Computed values

Compound; System; Functional; Remark; Infrared intensity (per cell, field normal to the surface) [km/mol]
bare Ir(111); "band of the rock of CH2 bonded to two C (the lower in wavenumber of 2 such; 2 modes per cell) at the reacting site after the step Ru(EtCp)2 → C14H17Ru* + H* (Ru(EtCp)2 dissociates at a C-H bond of an ethyl's CH3), 1.0 nm² cell"; r2SCAN+rVV10; "not checked against measurements; the product may have lower forms"; 7.5
clean Ru(0001); "band of the antisymmetric deformation of CH3 bonded to N (mixed with the umbrella of CH3 bonded to N; the lower in wavenumber of 2 such; 4 modes per cell) at the reacting site after the step Ta(NMe2)5 → Ta(NMe2)4* + NMe2*, A_cell = 1.0 nm²"; r2SCAN+rVV10; "not checked against measurements; the product may have lower forms"; 0.2
amorphous InGaZnO₄ with 6.9 OH/nm²; "band of the Ga-O stretch of O bonded to two Ga and In (mixed with the In-O stretch of O bonded to two Ga and In; one mode per cell) at the reacting site after the step O-GaMe2* + H2O → O-GaMe(OH)* + CH4 (earlier: GaMe3 binds at O-H and loses Me as CH4), A_cell = 1.2 nm²"; r2SCAN+rVV10; "not checked against measurements; one small patch, and a learned potential made the glass; the product may have lower forms"; 14
low-cristobalite SiO₂(101) (single-silanol coverage: 4.9 nm⁻²); band of the antisymmetric deformation of CH3 bonded to In (4 modes per cell) at the reacting site after the step Hf-O-H* + InMe3 → Hf-O-InMe2* + CH4 (earlier: HfCl4 binds at O-H and loses Cl as HCl, then H2O replaces the grafted group's Cl with OH, releasing HCl (three times)), A_cell = 1.6 nm²; GGA-PBEsol; "not checked against measurements; noisy force constants; the product may have lower forms"; 1.1
(0001)-oriented β-Si₃N₄ with 6.0 NH₂ and 6.0 NH surface species per nm²; band of the N-H stretch of NH bonded to two Si (one mode per cell) at the reacting site after the step N-H* + Hf(OMe)4 → N-Hf(OMe)3* + MeOH, A_cell = 1.5 nm²; GGA-PBEsol; "not checked against measurements; the product may have lower forms"; 4.3
bare Rh(111); band of the antisymmetric Rh-N stretch of NH2 bonded to two Rh (2 modes per cell) at the reacting site after the step N2H4 → NH2* + NH2* (N2H4 dissociates at its N-N bond), 1.0 nm² cell; GGA-PBEsol; "not checked against measurements; the product may have lower forms"; 0.0
hydroxylated monoclinic HfO₂(-111) with terminal and bridging OH densities of 2.3 and 2.3 nm⁻² respectively; "band of the bend of OH bonded to two Hf (the higher in wavenumber of 2 such; one mode per cell) at the reacting site before the step O-HfCl3* + H2O → O-HfCl2(OH)* + HCl (earlier: HfCl4 binds at O-H and loses Cl as HCl), A_cell = 1.3 nm²"; GGA-PBEsol; not checked against measurements; 67
AlN(10-10) fully covered with Al–OH and N–H groups (one adsorbate per top-layer Al or N); "band of the symmetric N-C stretch of CH3 bonded to N (mixed with the rock of CH3 bonded to N; 3 modes per cell) at the reacting site after the step O-H* + Hf(NMe2)4 → O-Hf(NMe2)3* + HNMe2, A_cell = 0.9 nm²"; r2SCAN+rVV10; "not checked against measurements; noisy force constants; the product may have lower forms"; 25